Q: What does r2SCAN give for a Ga atom (bonded to 4 O; 3.38 Å from the defect) at interstitial H (charge -1; as a hydroxyl; nearest metals Ga at 2.4 Å, Zn at 2.5 Å, Zn at 2.6 Å, In at 2.7 Å and In at 2.8 Å) in amorphous InGaZnO4 (cooled at 3 K/ps) (remark: such values missed their lab check; a learned potential made the glass; metals trap two of the electrons, and in HSE06 such forms are almost never as stable as charge +1; includes a lasting rearrangement of the glass; the sign means little, as η is near 1)?
A: The ⁷¹Ga quadrupolar coupling constant C_Q is -19.0 MHz and the asymmetry parameter of the nuclear quadrupole interaction is 0.94.